compound; space group; case; theory; calculated minimum direct band gap [eV]
KScO2; R-3m, #166; ε_[1-100] = +1.5%, uniaxial; LDA; 3.962